Calculated properties

| Compound | Space group | Method | Remark | E$_{form}$ [eV atom⁻¹] |
|---|---|---|---|---|
| TaRhAl$_5$ | No. 123 | AM05 | - | -0.40 |
| Ba3GaO | Pm-3m | WC | - | -1.35 |
| Zr2W3Cr | R-3m | LAK | doubtful: it includes the strain energy of another functional's geometry | 0.02 |
| Pb$_4$CdS$_5$ | No. 71 | PET-OMat-S (machine-learned potential) | - | -0.53 |
| AlB$_3$N$_3$P | No. 44 | rev-vdW-DF2 | - | -0.60 |
| TaNb$_2$W$_4$Mo | No. 166 | BLYP | doubtful: it includes the strain energy of another functional's geometry | -0.03 |
| Ir3WO8 | Immm | DFT (r2SCAN) | - | -1.26 |
| W$_2$Ta$_3$Ni | No. 8 | hybrid DFT (HSE06) | - | 0.23 |
| Ta$_3$TiW$_2$C$_3$ | No. 156 | MACE-MPA-0 (machine-learned potential) | - | -0.48 |
| CoCu$_4$Ag$_4$ | No. 139 | r2SCAN+rVV10 | not the ground state; doubtful: it includes the strain energy of another functional's geometry | 0.20 |
| Ti3Se2Te4 | P-6m2 | r2SCAN+rVV10 | - | -0.84 |
| HgCd$_3$Se$_2$Te$_2$ | No. 156 | DFT (r2SCAN) | - | -0.54 |
| Sr$_2$Au$_6$Pb | No. 225 | DFT-PBEsol | - | -0.39 |
| Hg2Zn4SSe5 | Cm | PET-MAD-S 1.6 (machine-learned potential) | - | -0.66 |
| Mn$_2$GeBr$_6$ | No. 162 | rev-vdW-DF2 | - | -0.91 |
| Mo$_2$NbSe$_2$Te$_4$ | No. 156 | DFT (LDA) | doubtful: it includes the strain energy of another functional's geometry | -0.45 |
| Mg6SSe2Te3 | Pm | DFT (LDA) | doubtful: it includes the strain energy of another functional's geometry | -1.02 |
| Li$_3$BrI$_2$ | No. 44 | DFT-PBEsol | - | -1.46 |
| Ti$_6$RuCu | No. 139 | rVV10 | doubtful: it includes the strain energy of another functional's geometry | -0.20 |
| Ga$_3$AlNAs$_3$ | No. 25 | DFT-PBEsol | - | -0.29 |
| Mg$_2$Cd$_2$S$_3$Se | No. 160 | PET-OMat-S (machine-learned potential) | - | -1.00 |
| Hf$_3$Ta$_3$Si$_4$ | No. 38 | LAK | doubtful: it includes the strain energy of another functional's geometry | -0.74 |
| TaPt | No. 221 | RPA@PBEsol | doubtful: it includes the strain energy of another functional's geometry | -0.32 |
| WAu3 | P63/mmc | PET-OMat-S (machine-learned potential) | - | 0.51 |